r²SCAN+rVV10 gives a bilayer of GaSe-type GaInS2 (S-Ga-In-S from the bottom) on SnS2 in AbC CaaC stacking (sites lettered from the bottom, anions in capitals, strained to a common lattice) (remark: not checked against measurements) an energy relative to AbC AbbA stacking of 73.15 meV per unit cell, an interlayer spacing between the facing atomic planes of 3.803 Å and an electrostatic potential step (vacuum above minus below) of -420.5 mV.
LDA gives a bilayer of GaSe-type Ga2SeTe (Se-Ga-Ga-Te from the bottom) on ZrSe2 in AbC CaaC stacking (sites lettered from the bottom, anions in capitals, strained to a common lattice) (remark: not checked against measurements; rough, as the gap is nearly or fully closed) an energy relative to AbC AbbA stacking of 86.10 meV per unit cell, an interlayer spacing between the facing atomic planes of 3.617 Å and an electrostatic potential step (vacuum above minus below) of 529.6 mV.
r²SCAN+rVV10 gives a bilayer of GaSe-type GaInS2 (S-In-Ga-S from the bottom) on SnSe2 midway between AbC AbbA and AbC BccB stacking (sites lettered from the bottom, anions in capitals, strained to a common lattice) (remark: not checked against measurements) an energy relative to AbC AbbA stacking of 15.04 meV per unit cell, an interlayer spacing between the facing atomic planes of 3.248 Å and an electrostatic potential step (vacuum above minus below) of 327.9 mV.
HSE06-D3(BJ) on r²SCAN+rVV10 geometries gives a bilayer of GaSe-type Ga2SSe (S-Ga-Ga-Se from the bottom) on SnS2 in AbC CaaC stacking (sites lettered from the bottom, anions in capitals, strained to a common lattice) (remark: not checked against measurements; sensitive to the layer spacing, which this method didn't relax) an energy relative to AbC AbbA stacking of 104.47 meV per unit cell.